We ran GGA-PBEsol on vacancy-mediated In diffusion on the Y sublattice in cubic Y2O3 (path: the lowest for long-range travel, charge -3) (remark: a rival form or path lies close; not checked against measurements) and found that its migration volume (positive if pressure raises the barrier) is -0.3 Å³, its slope of the migration barrier with tensile biaxial strain in the (001) plane (minimum over orientations) is -117 meV/%, its slope of the migration barrier with tensile biaxial strain in the (001) plane (maximum over orientations) is 129 meV/%, its slope of the migration barrier with tensile strain under uniaxial stress along [110] (minimum over orientations) is -118 meV/% and its slope of the migration barrier with tensile strain under uniaxial stress along [110] (maximum over orientations) is 84 meV/%.
We ran HSE on diffusion of interstitial Mo in cubic BN (F-43m, no. 216) (path: the lowest for long-range travel, charge +2) (remark: a rival form or path lies close; not checked against measurements) and found that its migration volume (positive if pressure raises the barrier) is -3.3 Å³, its slope of the migration barrier with tensile biaxial strain in the (001) plane (minimum over orientations) is 71 meV/%, its slope of the migration barrier with tensile biaxial strain in the (001) plane (maximum over orientations) is 209 meV/%, its slope of the migration barrier with tensile strain under uniaxial stress along [110] (minimum over orientations) is -30 meV/% and its slope of the migration barrier with tensile strain under uniaxial stress along [110] (maximum over orientations) is 230 meV/%.
When diffusion of interstitial Mn in cubic MgO (magnesium oxide) (Fm-3m, no. 225) (path: the lowest for long-range travel, charge +2) is calculated with GGA-PBEsol (remark: a rival form or path lies close; not checked against measurements), the migration volume (positive if pressure raises the barrier) is 0.4 Å³.
We ran GGA-PBEsol on diffusion of interstitial Ag in cubic Sc2O3 (Ia-3, no. 206) (path: the lowest for long-range travel, charge +1) (remark: a rival form or path lies close; not checked against measurements) and found that its migration volume (positive if pressure raises the barrier) is 3.8 Å³, its slope of the migration barrier with tensile biaxial strain in the (001) plane (minimum over orientations) is -57 meV/%, its slope of the migration barrier with tensile biaxial strain in the (001) plane (maximum over orientations) is -25 meV/%, its slope of the migration barrier with tensile strain under uniaxial stress along [110] (minimum over orientations) is -74 meV/% and its slope of the migration barrier with tensile strain under uniaxial stress along [110] (maximum over orientations) is 56 meV/%.